With ωB97M-V/SMD//B3LYP-D4, we obtain for the third transition state in the aqueous cleavage of the W-O bond of WO2(OH)-OWO2OH (a cluster model of WO3) by acetic acid (3 further explicit waters, etchant at 1 mol/L, a path on which the metal first binds the new group; at this point: W-O breaks) a q_IAO(central W) of 2.10 e and a q_IAO(leaving O) of -0.82 e.
With ωB97M-V/SMD//B3LYP-D4, we obtain for the second transition state in the aqueous cleavage of the W-O bond of WO2(OH)-OWO2OH (a cluster model of WO3) by H3PO4 (3 further explicit waters, etchant at 1 mol/L, a path on which the metal first binds the new group; at this point: W-O breaks) a q_IAO(central W) of 2.10 e and a q_IAO(leaving O) of -0.73 e.